We ran PBEsol on the Ag_Pb defect in La₄Pb₃ (No. 220) (1 out of 12) and found that its DOS within ~0.4 eV of EF is 0.813 states/eV per atom.
We ran PBEsol on Ti₂CN (No. 59) and found that its DOS within ~0.4 eV of EF is 0.288 states/eV per atom.
We ran PBEsol on the Pb_Mo defect in MoGaAs (No. 107) (with 20% lead) and found that its DOS within ~0.4 eV of EF is 0.470 states/eV per atom.
When ZrHfTi₂N₄ (No. 12) is calculated with PBE, the DOS within ~0.4 eV of EF is 0.393 states/eV per atom and the formation energy referenced to the C2/m phases of ZrTi₃N₄ and ZrHf₃N₄ is 1.364 meV atom⁻¹.
We ran PBE on a vanadium-for-Zr substitution in HfZrTiN₃ (No. 156) (1 out of 4) and found that its DOS within ~0.4 eV of EF is 0.358 states/eV per atom, its spin polarization P close to the Fermi level is 4.33 %, its total spin magnetic moment of the cell is 1.201 μ_B and its largest atomic spin magnetic moment is 1.409 μ_B.
When the C_N defect in Ca₂N (No. 166) (with 8.33% carbon) is calculated with r²SCAN, the DOS within ~0.4 eV of EF is 0.310 states/eV per atom.
When the V_Ge⁰ defect (site 1 of 6) in ordered Sn₀.₂₅Si₀.₂₅Ge₀.₅ (No. 6) (24 atoms per supercell) is calculated with PBEsol, the DOS within ~0.4 eV of EF is 0.176 states/eV per atom.
We ran SCAN on the P_Se defect (site 2 of 4) in NbW₃S₄Se₄ (No. 156) (with 25% phosphorus) (remark: doubtful: the average over energy may be far from the value at the Fermi level itself, and can even change the other way) and found that its DOS within ~0.4 eV of EF is 0.191 states/eV per atom.
When a neutral O interstitial in MoSi2-type Hf2Cu (I4/mmm) (27-atom cell) is calculated with r²SCAN, the DOS within ~0.4 eV of EF is 0.542 states/eV per atom.
We ran WC on the (010) surface plane of MnP-type PtGe (No. 62) (5.6 Å thick film) and found that its DOS within ~0.4 eV of EF is 0.487 states/eV per atom.
We ran r²SCAN on RuIn2 (Fddd) and found that its DOS within ~0.4 eV of EF is 0.175 states/eV per atom.
We ran PBEsol on a two-dimensional structure of TiSSe (remark: doubtful: the average over energy may be far from the value at the Fermi level itself, and can even change the other way) and found that its DOS within ~0.4 eV of EF is 0.242 states/eV per atom.
We ran PBEsol on the Nᵢ⁰ defect in MoIr (No. 187) (36 atoms per supercell) and found that its DOS within ~0.4 eV of EF is 0.739 states/eV per atom.
When Fe₂CoNi₅ (No. 47) is calculated with r²SCAN, the DOS within ~0.4 eV of EF is 0.478 states/eV per atom, the spin polarization P close to the Fermi level is -47.10 % and the largest atomic spin magnetic moment is 3.086 μ_B.
When the P_C defect in CSi₇ (No. 115) (1 out of 4) is calculated with r²SCAN, the DOS within ~0.4 eV of EF is 0.101 states/eV per atom.
When a neutral Si vacancy in Li15Si4 (I-43d) (38-atom cell) is calculated with rSCAN (remark: doubtful), the DOS within ~0.4 eV of EF is 0.146 states/eV per atom.